Si52N56H16 model of Si-rich a-SiN:H with 13% hydrogen content, reaction Si-N + HCl → Si-Cl + H-N of one molecule with one Si-N bond, product, typical Si–N bond of 1.75 Å, attacked Si: 1 H, 3 N, leaving N: 3 Si at 108°, 133° to the bond by r2SCAN+rVV10 (remark: the glass is a bond-switching model) -> distance between the attacked Si and the leaving N 3.31 Å, Si···Cl separation of the attacked centre and the guest molecule's Cl 2.03 Å, d(Cl_molecule–H_transferred) 2.66 Å, leaving N–transferred H separation 1.01 Å
amorphous SiBCN with 8% H (modelled as Si28B24N54C8H10), reaction Si-N + CH3OH → Si-OCH3 + H-N of one molecule with one Si-N bond, at one 1.79 Å bond picked as typical, with the attacked Si bonded to 4 N, and the leaving N to 3 Si at angles of 114° and 132° to the bond, in the product by r2SCAN+rVV10 (remark: the glass is a bond-switching model; other bonds change too; the attacked bond doesn't fully break) -> distance between the attacked Si and the leaving N 2.02 Å, Si···O separation of the attacked centre and the guest molecule's O 1.89 Å, d(O_molecule–H_transferred) 3.79 Å, leaving N–transferred H separation 1.03 Å